B2GP-PLYP-D3(BJ)//ωB97X-D3(BJ) gives the gas-phase dissociative electron attachment e⁻ + SiH2(OEt) → SiH2 + OEt⁻ (remark: not checked against measurements) a thermodynamic threshold (T = 0 K) of 2.20 eV.

HSE06 gives m-ZrO2 (space group P21/c) with substitutional La at 6.25% of cation sites and F at 3.12% of anion sites (stress-free, Zr30La2O62F2 SQS supercell, one configuration) (remark: not checked against measurements) a mean high-frequency relative permittivity of 4.42.

DD-PBE0 predicts that N on O's site in amorphous Ga-Zn oxide (Ga:Zn = 1:2) (at an O site originally bonded to Ga at 1.82 Å, Zn at 1.92 Å, Zn at 1.99 Å, Fermi level at the conduction band minimum, against ½N2 and ½O2) (remark: a learned potential made the glass; not checked against measurements, and a related check on crystals missed; a single hole may be bound too weakly; one site in one model) has an E_f (q = 0) of 4.46 eV.

r2SCAN+rVV10 predicts that trimethoxy(propyl)silane adsorbed on Si(100)-(2×1), with one H on each dimer atom (1.18 nm² cell) has a change in the cell's dipole moment on adsorption (positive if its positive end points outward) of 0.25 e Å, a ZPE correction to the adsorption energy of 0.01 eV and a ΔS_ads^harm at 250 °C, 1 bar of -190 J/(mol K).